First-principles data

With r2SCAN ΔSCF on r2SCAN+rVV10 geometries, we obtain for a C atom (bonded to H, 2 C and Mg; C-C 1.42 Å, C-Mg 2.33 Å; one of 5 alike) of intact adsorbed MgCp2 on dried a-SiO₂ with strained, exposed Si atoms and 1.4 free OH groups per nm² (coverage 0.69 per nm²) (remark: its lab check passed, but had no case like this; one small patch, and a learned potential made the glass; the surface is metastable, as it has a lower form; partly dissociated, with a bond stretched by over 18%; at best metastable, as a reacted form is lower) a C 1s binding energy (referenced to the vacuum level of the adsorbate-free surface, calibrated to one measured line) of 290.28 eV.
Calculations on a C atom (bonded to 3 H and C; one of 4 alike) of intact adsorbed Si(OEt)4 on bare Ge(100) p(2×2) surface with tilted dimers (coverage 0.78 per nm²) with PBEsol ΔSCF on r2SCAN+rVV10 geometries (remark: its lab check passed, but had no case like this) yield a C 1s binding energy (referenced to the vacuum level of the adsorbate-free surface, calibrated to one measured line) of 289.86 eV.
Calculations on a C atom (in C6H18N3Sn; bonded to 3 H and N; one of 6 alike) of reacted Sn(NMe2)4 (split into C6H18N3Sn (on Ta) and C2H6N (on Ta)) on distorted, bare (100) slab of cubic TaN (coverage 0.65 per nm²) with RPBE ΔSCF on r2SCAN+rVV10 geometries (remark: its lab check passed, but had no case like this; the thin slab distorts; the surface is metastable, as it has a lower form; the slab is probably too thin, so it may be 0.4 eV off; other products may be lower) yield a binding energy of the C 1s photoemission line (zero at the Fermi level, calibrated using one measured line) of 286.16 eV.
Calculations on a C atom (bonded to H, N and C; one of 2 alike) of intact adsorbed pyridine on hydroxylated (0001) surface of wurtzite ZnO with 5.6 bridging OH groups per nm² (coverage 0.92 per nm²) with r2SCAN ΔSCF on r2SCAN+rVV10 geometries (remark: the slab has an unscreened polarization field; the slab's own field lowers the top's lines by roughly 0.2 eV against the substrate's; a bond of the surface opens; less sure, as electrons probably drifted into a level that the hole pulls down) yield a C 1s binding energy (referenced to the vacuum level of the adsorbate-free surface, calibrated to one measured line) of 289.78 eV.
Calculations on a C atom (bonded to H and 2 C, and to Al and Ru of the surface; one of 2 alike) of intact adsorbed RuCp2 on RuAl(110) (clean surface) (coverage 1.00 per nm²) with RPBE ΔSCF on r2SCAN+rVV10 geometries (remark: its lab check passed, but had no case like this; partly dissociated, with a bond stretched by over 18%; at best metastable, as a reacted form is lower) yield a binding energy of the C 1s photoemission line (zero at the Fermi level, calibrated using one measured line) of 284.43 eV.
Calculations on a C atom (in C4H13N2OTi; bonded to 3 H and N; one of 4 alike) of the adsorbed product of the step O-Ti(NMe2)3* + H2O → O-Ti(NMe2)2(OH)* + HNMe2 (earlier: Ti(NMe2)4 binds at O-H and loses NMe2 as HNMe2) on a-InGaZnO₄ (6.9 OH/nm²) (coverage 0.86 per nm²) with PBEsol ΔSCF on r2SCAN+rVV10 geometries (remark: its lab check passed, but had no case like this; one small patch, and a learned potential made the glass; the surface is metastable, as it has a lower form; the product may have lower forms) yield a C 1s binding energy (referenced to the vacuum level of the adsorbate-free surface, calibrated to one measured line) of 290.42 eV.
With RPBE ΔSCF on r2SCAN+rVV10 geometries, we obtain for a C atom (bonded to 3 H and C; 3.8 Å above the adsorbate-free surface's top heavy atom; one of 2 alike) of intact adsorbed SiH2(NEt2)2 on pristine NiSi(010) in the Pnma setting with b as the smallest lattice parameter (coverage 0.44 per nm²) (remark: its lab check passed, but had no case like this; the thin slab distorts; the surface is metastable, as it has a lower form) a binding energy of the C 1s photoemission line (zero at the Fermi level, calibrated using one measured line) of 284.88 eV.
With r2SCAN ΔSCF on r2SCAN+rVV10 geometries, we obtain for a C atom (bonded to 2 H, N and C) of intact adsorbed HNEtMe on (2×2)-O_hcp/Ru(0001) at θ_O = 0.25 (coverage 0.99 per nm²) (remark: its lab check passed, but had no case like this) a binding energy of the C 1s photoemission line (zero at the Fermi level, calibrated using one measured line) of 285.41 eV.
With RPBE ΔSCF on r2SCAN+rVV10 geometries, we obtain for a C atom (in C4H10O3P; bonded to 3 H and C) of reacted BuPO3H2 (split into C4H10O3P (on Mo) and H (on O)) on O-covered Mo(110) (0.50 ML, threefold sites, 2×1) (coverage 0.55 per nm²) (remark: its lab check passed, but had no case like this; other products may be lower; the hole is probably overscreened in this small cell) a binding energy of the C 1s photoemission line (zero at the Fermi level, calibrated using one measured line) of 285.22 eV.
Calculations on a C atom (bonded to H and 2 C) of intact adsorbed acetylacetone (enol) on hydroxylated monoclinic HfO2(001), with 7.6 bridging OH per nm² (coverage 0.95 per nm²) with HSE06 ΔSCF on r2SCAN+rVV10 geometries (remark: its lab check passed, but had no case like this; at best metastable, as a reacted form is lower) yield a C 1s binding energy (referenced to the vacuum level of the adsorbate-free surface, calibrated to one measured line) of 289.86 eV.
With r2SCAN ΔSCF on r2SCAN+rVV10 geometries, we obtain for a C atom (bonded to 3 H and C; one of 4 alike) of intact adsorbed Zr(NEtMe)4 on clean Ir(111) surface (coverage 0.63 per nm²) (remark: its lab check passed, but had no case like this; a charge-transfer final state, so the main line may lie higher) a binding energy of the C 1s photoemission line (zero at the Fermi level, calibrated using one measured line) of 284.58 eV.
Calculations on a C atom (in C4H10AlO; bonded to 3 H and C, and to Cu of the surface) of reacted AlMe2(OiPr) (split into C4H10AlO (on Cu and O) and CH3 (on O)) on Cu₂O(111) (clean surface) (coverage 0.81 per nm²) with r2SCAN ΔSCF on r2SCAN+rVV10 geometries (remark: its lab check passed, but had no case like this; another termination may be more stable; the surface is metastable, as it has a lower form; includes a rearrangement of the slab; other products may be lower) yield a C 1s binding energy (referenced to the vacuum level of the adsorbate-free surface, calibrated to one measured line) of 290.33 eV.
Calculations on a C atom (bonded to H and 2 C, and to 2 Co of the surface) of intact adsorbed benzotriazole on clean Co(0001) surface (coverage 1.19 per nm²) with PBEsol ΔSCF on r2SCAN+rVV10 geometries (remark: its lab check passed, but had no case like this) yield a binding energy of the C 1s photoemission line (zero at the Fermi level, calibrated using one measured line) of 284.95 eV.
With PBEsol ΔSCF on r2SCAN+rVV10 geometries, we obtain for a C atom (in C6H14N; bonded to H, N and 2 C; one of 2 alike) of the adsorbed product of the step SiH3(NiPr2) → SiH3* + NiPr2* on AlN(10-10) (clean surface) (coverage 1.08 per nm²) (remark: its lab check passed, but had no case like this; the product may have lower forms) a C 1s binding energy (referenced to the vacuum level of the adsorbate-free surface, calibrated to one measured line) of 290.71 eV.
Calculations on a C atom (in C4H10Al; bonded to 3 H and C; one of 2 alike) of reacted AlEt3 (split into C4H11AlO (with OH from the slab, with no bond to the surface) and C2H5 (on Si)) on Si0.5Ge0.5(100), with OH on each dimer's Si and H on its Ge, on alternate sides of the row (coverage 0.82 per nm²) with r2SCAN ΔSCF on r2SCAN+rVV10 geometries (remark: its lab check passed, but had no case like this; one random arrangement of the alloy; other products may be lower) yield a C 1s binding energy (referenced to the vacuum level of the adsorbate-free surface, calibrated to one measured line) of 289.37 eV.
Calculations on a C atom (in a molecule with no bond to the surface; bonded to 3 H and N; one of 2 alike) of intact adsorbed 1,3-dimethylimidazol-2-ylidene on Si(100)-(2×1), with one OH and one H on each dimer, and every OH on the same side of the row (coverage 0.85 per nm²) with HSE06 ΔSCF on r2SCAN+rVV10 geometries (remark: the surface is metastable, as it has a lower form; at best metastable, as a reacted form is lower) yield a C 1s binding energy (referenced to the vacuum level of the adsorbate-free surface, calibrated to one measured line) of 291.51 eV.
Calculations on a C atom (bonded to 3 H and C; 3.2 Å above the adsorbate-free surface's top heavy atom; one of 5 alike) of intact adsorbed W(NtBu)2(NMe2)2 on clean C54-TiSi₂(001) (coverage 0.64 per nm²) with r2SCAN ΔSCF on r2SCAN+rVV10 geometries (remark: its lab check passed, but had no case like this; the thin slab distorts; the surface is metastable, as it has a lower form; partly dissociated, with a bond stretched by over 18%; a bond of the surface opens) yield a binding energy of the C 1s photoemission line (zero at the Fermi level, calibrated using one measured line) of 284.44 eV.
Calculations on a C atom (bonded to 3 H and C; one of 2 alike) of intact adsorbed acetylacetone (enol) on clean hexagonal La₂O₃(0001) (coverage 0.83 per nm²) with PBEsol ΔSCF on r2SCAN+rVV10 geometries (remark: its lab check passed, but had no case like this; at best metastable, as a reacted form is lower; a little less sure, as it converged slowly) yield a C 1s binding energy (referenced to the vacuum level of the adsorbate-free surface, calibrated to one measured line) of 289.44 eV.
Calculations on a C atom (in C2H3O2; bonded to 2 O and C) of reacted acetic acid (split into C2H3O2 (on Y) and H (on O)) on bixbyite-phase Y₂O₃(111) after hydroxylation, with 3.1 OH/nm² in bridging positions (coverage 0.52 per nm²) with PBEsol ΔSCF on r2SCAN+rVV10 geometries (remark: its lab check passed, but had no case like this; other products may be lower; less sure, as electrons probably drifted into a level that the hole pulls down) yield a C 1s binding energy (referenced to the vacuum level of the adsorbate-free surface, calibrated to one measured line) of 292.60 eV.
Calculations on a C atom (in C4H10N; bonded to 2 H, N and C; one of 2 alike) of reacted Ta(NtBu)(NEt2)3 (split into C12H29N3Ta (on O and Zr) and C4H10N (on Zr)) on pristine monoclinic ZrO₂(-111) (coverage 0.56 per nm²) with r2SCAN ΔSCF on r2SCAN+rVV10 geometries (remark: its lab check passed, but had no case like this; other products may be lower) yield a C 1s binding energy (referenced to the vacuum level of the adsorbate-free surface, calibrated to one measured line) of 290.16 eV.
Calculations on a C atom (in C12H33N4Zr; bonded to 2 H, N and C; C-N 1.49 Å, C-C 1.51 Å) of reacted Zr(NEtMe)4 (turned into C12H33N4Zr (with H from the slab, on O)) on (0001) face of beta-Si₃N₄ bearing 6.0 OH and 6.0 NH species per square nanometre (coverage 0.67 per nm²) with PBEsol ΔSCF on r2SCAN+rVV10 geometries (remark: its lab check passed, but had no case like this; the surface is metastable, as it has a lower form; other products may be lower) yield a C 1s binding energy (referenced to the vacuum level of the adsorbate-free surface, calibrated to one measured line) of 291.47 eV.
With r2SCAN ΔSCF on r2SCAN+rVV10 geometries, we obtain for a C atom (in CO; bonded to O, and to 3 Cu of the surface; one of 2 alike) of the adsorbed product of the step W(CO)5* → W(CO)4* + CO* (earlier: W(CO)6 dissociates at its bond to CO) on clean Cu(111) surface (coverage 1.14 per nm²) (remark: its lab check passed, but had no case like this; the product may have lower forms) a binding energy of the C 1s photoemission line (zero at the Fermi level, calibrated using one measured line) of 285.63 eV.
Calculations on a C atom (bonded to H, O and 2 C) of intact adsorbed iPrOH on clean anatase TiO₂(101) (coverage 0.86 per nm²) with r2SCAN ΔSCF on r2SCAN+rVV10 geometries yield a C 1s binding energy (referenced to the vacuum level of the adsorbate-free surface, calibrated to one measured line) of 292.10 eV.
With HSE06 ΔSCF on r2SCAN+rVV10 geometries, we obtain for a surface C atom (bonded to H and 3 Si; level with the adsorbate-free surface's top heavy atom) beside reacted EtSH (split into C2H5S (on Si) and H (on C)) on clean 4H-SiC(11-20) surface (coverage 0.93 per nm²) (remark: its lab check passed, but had no case like this; other products may be lower) a C 1s binding energy (referenced to the vacuum level of the adsorbate-free surface, calibrated to one measured line) of 288.60 eV and a C 1s relative binding energy (substrate line set to zero) of 0.70 eV.
With HSE06 ΔSCF on r2SCAN+rVV10 geometries, we obtain for a C atom (in a molecule with no bond to the surface; bonded to 3 H and C; one of 12 alike) of intact adsorbed Hf(OtBu)4 on hydroxylated α-Al₂O₃(0001) surface with 15.3 bridging OH groups per nm² (coverage 0.73 per nm²) (remark: its lab check passed, but had no case like this) a C 1s binding energy (referenced to the vacuum level of the adsorbate-free surface, calibrated to one measured line) of 289.25 eV.
Calculations on a C atom (in C4MoO4; bonded to O and Mo, and to 3 Ti of the surface; one of 3 alike) of reacted Mo(CO)6 (split into C4MoO4 (on Ti), C (on Ti), O (on Ti) and CO (on Ti)) on clean Ti(0001) surface (coverage 0.84 per nm²) with PBEsol ΔSCF on r2SCAN+rVV10 geometries (remark: its lab check passed, but had no case like this; other products may be lower) yield a binding energy of the C 1s photoemission line (zero at the Fermi level, calibrated using one measured line) of 284.28 eV.
Calculations on a C atom (in C3H9Si; bonded to 3 H and Si; one of 3 alike) of reacted SiHMe3 (split into C3H9Si (on Pd) and H (on Pd)) on clean Pd(111) surface (coverage 0.95 per nm²) with PBEsol ΔSCF on r2SCAN+rVV10 geometries (remark: its lab check passed, but had no case like this; other products may be lower) yield a binding energy of the C 1s photoemission line (zero at the Fermi level, calibrated using one measured line) of 283.13 eV.
With RPBE ΔSCF on r2SCAN+rVV10 geometries, we obtain for a C atom (in C11H10Co2O5; bonded to 2 C and 2 Co) of the adsorbed product of the step CCTBA → CO* + C11H10Co2O5* (CCTBA dissociates at its Co-C bond) on clean Pt(111) surface (coverage 0.94 per nm²) (remark: its lab check passed, but had no case like this; the program warned about the relaxation's electronic state; the product may have lower forms) a binding energy of the C 1s photoemission line (zero at the Fermi level, calibrated using one measured line) of 283.37 eV.
With HSE06 ΔSCF on r2SCAN+rVV10 geometries, we obtain for a surface C atom (bonded to 3 C, and to Si of the adsorbate; 0.2 Å above the adsorbate-free surface's top heavy atom) beside reacted SiCl4 (split into Cl3Si (on C) and Cl (on C)) on bare diamond(100) with an (2×1) reconstruction of symmetric dimers (coverage 0.99 per nm²) (remark: its lab check passed, but had no case like this; other products may be lower) a C 1s binding energy (referenced to the vacuum level of the adsorbate-free surface, calibrated to one measured line) of 290.89 eV and a C 1s relative binding energy (substrate line set to zero) of -0.11 eV.
Calculations on a C atom (in C3H9Pt; bonded to 3 H and Pt; C-Pt 2.13 Å; one of 2 alike) of reacted Pt(MeCp)Me3 (split into C3H9Pt (on Al) and C6H7 (on Al)) on bare Al(111) (coverage 0.91 per nm²) with RPBE ΔSCF on r2SCAN+rVV10 geometries (remark: its lab check passed, but had no case like this; other products may be lower) yield a binding energy of the C 1s photoemission line (zero at the Fermi level, calibrated using one measured line) of 283.49 eV.
With r2SCAN ΔSCF on r2SCAN+rVV10 geometries, we obtain for a C atom (bonded to O and W, and to 3 W of the surface; C-O 1.38 Å, C-W 2.59 Å, C-surface W 2.02 to 2.29 Å; one of 2 alike) of intact adsorbed W(CO)6 on bare W(110) (coverage 0.88 per nm²) (remark: its lab check passed, but had no case like this; partly dissociated, with a bond stretched by over 18%; at best metastable, as a reacted form is lower) a binding energy of the C 1s photoemission line (zero at the Fermi level, calibrated using one measured line) of 284.30 eV.